r²SCAN+rVV10 predicts that P63/mmc Hf2S(0001) on top of Imma BaAg2(011), fit 2 has a work of separation of 1.90 J/m², a shortest distance across of 2.77 Å and a contact potential of 2.24 eV.
r²SCAN+rVV10 gives P-62m CaAgP(10-10) on top of Fm-3m GeTe(111) a work of separation of 1.34 J/m², a shortest distance across of 2.31 Å and an interface dipole of -2.07 eV.
r²SCAN+rVV10 with HSE06 band edges predicts that P-31m PbSb2O6(10-12) contacted by Pm-3m LaSn3(100) (remark: this method failed a lab check: a barrier's change between two metals on one substrate) has an electron barrier of 0.179 eV and a hole barrier of 3.04 eV.
r²SCAN+rVV10 predicts that Fm-3m Al(111) on top of F-43m CdSe(110) has a shortest distance across of 2.55 Å and an interface dipole of -0.475 eV.
r²SCAN+rVV10 predicts that Fm-3m Pd(111) on top of R-3m LaSb5O12(10-14) has a shortest distance across of 2.01 Å.
r²SCAN+rVV10 with HSE06 band edges gives the Cmce KO(010)/Fm-3m KBr(100) heterojunction a valence offset (film less substrate) of 2.10 eV and a conduction offset (film less substrate) of 0.821 eV.
r²SCAN+rVV10 predicts that I4/mmm In(001) on I-42m Cu2ZnSiTe4(001) (remark: this method failed a lab check: work of separation) has a work of separation of 0.671 J/m².
r²SCAN+rVV10 with HSE06 band edges predicts that a Ni(001) coating on CaO(001) has an electron barrier of 2.56 eV.
r²SCAN+rVV10 gives monolayer Bi2Te3 on TaC(100) a unrelaxed work of separation of 0.661 J/m², a spacing of 3.04 Å, a work function of the contact of 3.64 eV and a change of vacuum level on adding the sheet of 0.514 eV.
r²SCAN gives tetragonal ScV2Ga4 (space group I4/mmm) a formation energy of -0.5 eV per atom.
r²SCAN predicts that Ti6ZnIn (space group P-6m2) has a volume of 17 Å³ per atom.
r²SCAN+rVV10 gives Amm2 KNbO3(010) on top of P42/mnm SnO2(100) a work of separation of 1.40 J/m², a shortest distance across of 2.02 Å and an interface dipole of -1.41 eV.